Calculated properties

r2SCAN+rVV10 gives Sc4Mn4PbSi3 [I4mm] a density of states within about 0.4 eV of the Fermi level of 0.639 states/eV per atom, a spin polarisation near the Fermi level of -18.89 %, a largest spin moment on one atom of 3.773 μB and an energy of mixing from ScMnPb and ScMnSi in the P4/nmm structure of 64.47 meV/atom.
PBEsol+U gives KGdS2 [#166] a magnetic moment of 1.75 μB/atom.
r²SCAN gives a neutral vacant In site (Va_In) (site 8 of 8) in In8P3As4Sb [#160] (48-atom cell, μi = μi(pure element)) a formation energy of 4.40 eV.
SevenNet-l3i5 (machine-learned potential) predicts that In substituting for Sn in SnGe5Se5Te [P3m1] (1 in 4) has a substitution energy of 0.03 eV.
GGA-PBEsol gives InGaAlSb3 [#38] a lattice constant a of 16.39 Å, a lattice constant b of 5.780 Å, a lattice constant c of 6.127 Å, a density of 6.599 g/cm³, a mean distance to the nearest neighbour of 2.894 Å and a shortest distance between two atoms of 2.891 Å.
HISS gives the (1 0 0) BeCdSe2 surface [#33] (d_slab = 13.5 Å) an ionization potential of 6.71 eV.
r²SCAN gives a Sb-on-Fe substitution (Sb_Fe) in Fe2Al3Si [#227] (site fraction 1/8) a lattice constant a of 10.88 Å, a mean distance from the doped site to its 12 nearest neighbours of 2.715 Å and a change in volume per atom of 6.153 %.
HSE06+D3 gives a sheet of YSiTe3 [P-31m] (3 layers) an ionization potential of 6.15 eV.